Calculated properties

formula, symmetry, theory, result
Rb3SiTe3, C2/m, DFT (PBEsol), volume 40 Å³ per atom
yttrium niobate, P-4m2, DFT (PBEsol), hole mass (harmonic mean over directions) 1.368 m_e